Computed values

formula  system  theory  remark  molecular adsorption energy (negative if bound) [eV]
a-SiO₂ with an OH site density of 4.1 sites/nm²  tetrakis(dimethylamido)hafnium adsorbed on a full inhibitor layer of butyl(dimethylamino)dimethylsilane (bound by SiMe2(nBu)(NMe2) + H* → SiC6H15* + C2H7N; 2.1 per nm²), 1.45 nm² of surface per supercell  HSE06-D3(BJ)//r2SCAN+rVV10  not checked against measurements; one patch of a glass that a learned potential made; the slab has a lower form  -0.91